Calculated properties

crystal; symmetry; case; method; calculated band gap [eV]; experiment
GaNiV; I4mm, tetragonal; -; HSE06; 0.0; -
CaCoGe2Mn; I-4m2, tetragonal; +0.5% biaxial strain in the (001) plane; LDA; 0.0; -
TaWMo2C4; Pmm2; -; HSE06; 0.0; -
SrCdSbH; P3m1; on the lattice of SrZnSbH; LDA; 1.2; -
AgCu2PS4; Pmn2_1, orthorhombic; +1.6% biaxial strain in the (001) plane; B3PW91; 2.7; -
ordered Ga0.8Al0.2P0.2As0.8; R3m, rhombohedral; -0.75% biaxial strain in the (0001) plane; HSE06; 1.6; -
RuSc2Zn2; I4/mmm, tetragonal; -; LDA (VWN); 0.0; -
Ag3TaTi4; P4/mmm, tetragonal; -; HSE06; 0.0; -
AlGaNiZn; P4mm, tetragonal; -; r2SCAN; 0.0; -
CaB2Se4; Cccm; -; N12; 1.5; -
tetragonal molybdenum monoboride; -; +1.5% shear strain between [110] and [001]; HSE06; 0.0; unstrained MoB (α, I41/amd): band gap = 0 eV (metallic, no gap)
Al8NP7; P-4m2; at 3 GPa; LDA; 0.7; -
ZnS; P3m1; +1% biaxial strain in the (10-10) plane; DD-r2SCANH; 3.8; unstrained ZnS (phase not stated): band gap = 3.68 eV (300 K, direct)
ordered Mg0.5Zn0.5Se; R3m, rhombohedral; -1.2% biaxial strain in the (0001) plane; RS-DDH; 2.9; -
cotunnite hafnium oxide; Pnma, orthorhombic; -; HSE06; 5.0; HfO2 (amorphous): band gap = 5.7 eV (electron energy loss spectroscopy)
Cu2Ga3; P-3m1, trigonal; +0.75% uniaxial strain along [0001]; r2SCAN+D3(BJ); 0.0; -
lithium fluoride (LiF); I4/mmm, tetragonal; -; vdW-DF3-opt2; 6.8; LiF (Fm-3m): band gap = 14.2 eV
Si2TaW; Amm2, orthorhombic; -; HSE06; 0.0; -
ordered In0.2Ga0.2Al0.6P; Imm2, orthorhombic; -0.5% biaxial strain in the (001) plane; HISS; 2.5; -
Ba3CaBe2N4; Amm2; -; HSE06; 1.7; -
Cd4S3SeTe2Zn2; C2, monoclinic; -; GW (G0W0@PBEsol); 1.1; -
KRhSe2; R-3m, rhombohedral; -; PBEsol; 0.7; -
ordered Sc0.5Ga0.5N; P4/nmm, tetragonal; on the lattice of ScInN2; SOGGA11; 0.9; -
ZrGeO4; I41/a; -; HSE06; 5.8; -